First-principles data

formula, case, method, remark, ¹⁷O C_Q [MHz]
amorphous InGaZnO4 of low density (5.53 g/cm³), "O atom (bonded to 1 In, 1 Ga and 2 Zn; 3.31 Å from the defect) at interstitial H (charge -1; as a hydroxyl; nearest metals Ga at 2.6 Å, Ga at 2.7 Å, Zn at 2.8 Å, In at 2.9 Å and In at 3.0 Å)", LAK on r2SCAN geometries, "such values missed their lab check; a learned potential made the glass; metals trap two of the electrons, and in HSE06 such forms are almost never as stable as charge +1; includes a lasting rearrangement of the glass", -2.96